First-principles data

Calculations on CaNb2Ir2(103) surface (I4/mmm, No. 139) with r2SCAN yield a surface energy γ of 1.8 J/m².
Calculations on the (100) surface of La2Tm3Ru2 (C2/c) with r2SCAN yield a surface energy γ of 1.0 J/m².